First-principles data

Formula & Space group & Functional & Volume [Å³/atom] \\
\hline
Sn₂AgMgSr & I4̄m2 & r2SCAN & 26.5 \\